Computed values

YNiGe2 in Cmcm, (001) surface, 8.3 Å film / PBEsol / near-Fermi-level density of states (DOS, window half-width ≈ 0.2 eV): 0.483 states/eV per atom
CoCu2Al4 in Cm, (010) surface, 5.5 Å film / r²SCAN / near-Fermi-level density of states (DOS, window half-width ≈ 0.2 eV): 0.383 states/eV per atom / spin polarization P close to the Fermi level: -8.05 % / maximum site-projected spin moment: 1.636 μB
IrPtGe4, thin (110)-oriented layer, around 8 angstroms thick, outermost iridium swapped out for cobalt / PBEsol / near-Fermi-level density of states (DOS, window half-width ≈ 0.2 eV): 0.566 states/eV per atom
MgSc3Fe2 in P4/mmm / LDA / near-Fermi-level density of states (DOS, window half-width ≈ 0.2 eV): 1.042 states/eV per atom
SrAgIn in P-62m, (10-10) surface plane, thickness t = 6.7 Å / vdW-DF-cx (remark: doubtful) / near-Fermi-level density of states (DOS, window half-width ≈ 0.2 eV): 0.549 states/eV per atom
SrMg2Ag4 in I4/mmm, (100) surface plane, thickness t = 3.6 Å / BLYP (remark: doubtful) / near-Fermi-level density of states (DOS, window half-width ≈ 0.2 eV): 0.513 states/eV per atom
La6GeTe3S2 in C2/m, (010) surface plane, thickness t = 19.3 Å / r2SCAN+D3(BJ)-ATM+SOC / near-Fermi-level density of states (DOS, window half-width ≈ 0.2 eV): 0.489 states/eV per atom
Hf2RuSi2 in C2/m, (010) surface plane, thickness t = 8.0 Å / HSE06 / near-Fermi-level density of states (DOS, window half-width ≈ 0.2 eV): 0.498 states/eV per atom
Sr2Pd2Ga, thin (100)-oriented layer, roughly 10 angstroms thick, using the ordered phase's crystallographic axes / PBEsol / near-Fermi-level density of states (DOS, window half-width ≈ 0.2 eV): 0.513 states/eV per atom
Ba3Pd2Ga2 in Immm, (100) surface plane, thickness t = 8.7 Å / HSE06 / near-Fermi-level density of states (DOS, window half-width ≈ 0.2 eV): 0.610 states/eV per atom
Ca2Cu3 in P-3m1 / vdW-DF-cx / near-Fermi-level density of states (DOS, window half-width ≈ 0.2 eV): 0.506 states/eV per atom
Ti2TaSi6 in C222, (001) surface plane, thickness t = 19.6 Å / r²SCAN / near-Fermi-level density of states (DOS, window half-width ≈ 0.2 eV): 0.397 states/eV per atom
Mg3Y2Co2 in Cmmm, (100) surface plane, thickness t = 7.4 Å / HISS / near-Fermi-level density of states (DOS, window half-width ≈ 0.2 eV): 0.539 states/eV per atom
Sc5RhIn4 in P4/mmm / LDA (remark: doubtful) / near-Fermi-level density of states (DOS, window half-width ≈ 0.2 eV): 0.846 states/eV per atom
Ti2PS2 in R-3m / WC / near-Fermi-level density of states (DOS, window half-width ≈ 0.2 eV): 0.483 states/eV per atom
Co3CuAl2 in P3m1, (11-20) surface, 5.2 Å film / PBEsol / near-Fermi-level density of states (DOS, window half-width ≈ 0.2 eV): 0.969 states/eV per atom / spin polarization P close to the Fermi level: -54.64 % / maximum site-projected spin moment: 1.489 μB